First-principles data

## LaYBC2 (I4mm), neutral B-on-C antisite (site 2 of 2), 25-atom cell, from the pure elements
r2SCAN+SOC results
energy of formation: 0.49 eV

## Co3Ni3Cu (P63/m), neutral Ni-on-Cu antisite, 28-atom cell, from the pure elements
r²SCAN results
energy of formation: -0.47 eV

## Y2Nb2C3 (P-1), neutral C vacancy (next to 2 Nb), 35-atom cell, from the pure elements
optB88-vdW results
remark: doubtful: it includes the strain energy of another functional's geometry
energy of formation: 1.90 eV

## Hf2Zn3Ga (Pmm2), neutral Hf vacancy defect (next to 2 Ga, 2 Hf and 10 Zn), 36-atom supercell, elemental reference states
PET-OMat-S (machine-learned potential) results
energy of formation: 1.96 eV

## Ca2SnBi4 (I4/mmm), neutral Bi vacancy defect, 28-atom supercell, elemental reference states
LDA results
remark: doubtful: it includes the strain energy of another functional's geometry
energy of formation: 1.15 eV

## ZrNi3Ge2Si2 (Pm), neutral Ge vacancy (6-fold site), 32-atom cell, from the pure elements
PET-OMAD-S (machine-learned potential) results
energy of formation: 0.16 eV

## MgAl2Se4 (I-4), neutral Mg vacancy defect, 35-atom supercell, elemental reference states
LDA results
remark: doubtful: it includes the strain energy of another functional's geometry
energy of formation: 4.72 eV

## Cd4ZnS4Te (Cm), neutral Cd vacancy defect (site 2 of 4), 30-atom supercell, elemental reference states
r²SCAN results
energy of formation: 1.84 eV